Calculated properties

[r2SCAN] amorphous InGaZnO4 (cooled at 270 K/ps), O atom (bonded to 2 In and 2 Zn; 2.89 Å from the defect) at an O vacancy holding two H (charge +2; as one H on metal and a hydroxyl; the missing O was bonded to 2 Ga and 1 Zn; nearest metals Ga at 1.8 Å, Zn at 1.9 Å, Ga at 2.4 Å, In at 2.8 Å and Zn at 3.6 Å) (remark: such values missed their lab check; a learned potential made the glass; includes a lasting rearrangement of the glass): quadrupole coupling C_Q of ¹⁷O = 1.36 MHz, field-gradient asymmetry η = 0.68